Ru4Co5 in I4/mmm, no. 139 by MS1 (remark: doubtful: it includes the strain energy of another functional's geometry) -> formation energy 0.07 eV/atom
CsRhSe2(11-20) surface in P-3m1, no. 164, slab thickness = 5.8 Å by vdW-DF2 -> computed band gap 0.00 eV
Cu2HgGeSe2Te2 in Fmm2, no. 42 by r²SCAN -> lattice constant a 8.477 Å, lattice constant b 8.515 Å, lattice constant c 11.49 Å, density 6.514 g/cm³, mean distance to the nearest neighbour 2.505 Å, shortest distance between two atoms 2.434 Å
ZrRh2Cu in P4/mmm, no. 123, neutral Zr monovacancy (VZr), relative to the pure elements, supercell of 32 atoms by r²SCAN -> formation energy 5.27 eV